We ran DFT (r2SCAN) on YRhSb (F-43m) and found that its lattice constant a is 6.521 Å, its density is 7.512 g/cm³, its mean distance to the nearest neighbour is 2.824 Å and its shortest distance between two atoms is 2.824 Å.